PbRb3Sb3 (space group Cm) by r²SCAN+rVV10 -> formation energy -0.47 eV/atom
CoCuCs2S2Cl (space group I-4m2) by DFT-r2SCAN -> density 4.52 g/cm³, cohesive energy 3.64 eV/atom
CsAg (space group P42/nnm) by DFT-PBE -> formation energy 0.18 eV/atom
Sr6YCu3 (space group P-3m1) by DFT-r2SCAN -> largest atomic moment 0.08 μB, magnetisation 0.01 T, size of the spin polarisation at Fermi level 6 %
rock-salt vanadium(IV) carbide by DFT-r2SCAN -> density 5.87 g/cm³, cohesive energy 6.68 eV/atom, states at Fermi level 0.54 per eV per atom [experiment: density = 5.77 g/cm³ (specific gravity), cohesive energy = 6.865 eV per atom (NaCl-type)]
Ti2Ba4O7 (space group C2/m) by DFT-r2SCAN -> density 5.79 g/cm³, energy above competing phases 45 meV/atom, cohesive energy 5.93 eV/atom, states at Fermi level 0.13 per eV per atom
TlPb2CmTe4 (space group I4/mmm), compare: mixture by LDA against the same mixture -> energy in LDA above the mixture of its competing phases 37 meV per atom
Be2FeH6 (space group Fm-3m) by DFT-r2SCAN -> density 2.84 g/cm³, cohesive energy 2.78 eV/atom